DFT results

Task: estimate the DFT (r2SCAN) result for Mn2In2Ge (1 0 1) (P-3m1).
Answer: surface energy σ 0.81 J/m²